Computed values

| Compound | Symmetry | Theory | Result |
|---|---|---|---|
| ZrRu2Zn | P4/mmm | r2SCAN | wavelength (dip in reflectance) 590 nm; reflectance (dip in reflectance) 34 % |
| La2Ni3ZnSn4 | No. 115 | r2SCAN | states at Fermi level with spin-orbit coupling 0.46 per eV per atom |